Computed values

With r2SCAN+D3, we obtain for amorphous Ga15Ge8S77 (remark: a learned potential made the glass) a ΔE_form of -0.251 eV atom⁻¹.
With r2SCAN, we obtain for amorphous Hf0.55Zr0.32Si0.13O2 (remark: a learned potential made the glass) a total dielectric constant (electronic + ionic) of 17.857.
With HSE06, we obtain for Mg(i) in amorphous O0.6La0.4 (mean across sites) (remark: this method failed its lab check; a learned potential made the glass) an Anderson effective correlation energy U for the +1 charge state of 0.03 eV.
Calculations on amorphous In0.59Zn0.27Ga0.14O1.365 with r2SCAN+rVV10 (remark: a learned potential made the glass) yield a mean Born effective charge of gallium of 2.90 e, a mean Born effective charge of indium of 3.23 e, a mean Born effective charge of oxygen of -2.12 e and a mean Born effective charge of zinc of 2.15 e.